Calculated properties

DFT (r2SCAN) gives LuNiBe₂Si (I4mm) a shear modulus of 62.6 GPa and an E of 160 GPa.
DFT (r2SCAN) gives LuRu₂P₂ (I4/mmm) a shear modulus of 108.6 GPa and an E of 274 GPa.
DFT (r2SCAN) gives BeB₂O₄ (Pm) a shear modulus of 137 GPa and an E of 326 GPa.
DFT (r2SCAN) gives Na₂PdP (R3m) a shear modulus of 23 GPa and an E of 58 GPa.
r2SCAN+rVV10 gives lithium metavanadate (C2/m) a shear modulus of 18.6 GPa and an E of 48.9 GPa.
DFT (PBE) predicts that CsB₆ (Pm3̄m) has a shear modulus of 102.2 GPa and an E of 242 GPa.
DFT (r2SCAN) predicts that CoBeSi (Imm2) (spin polarisation off) has a shear modulus of 137 GPa and an E of 337 GPa.
DFT (r2SCAN) gives CsPdSn₄ (I4/mcm) a shear modulus of 9 GPa and an E of 24 GPa.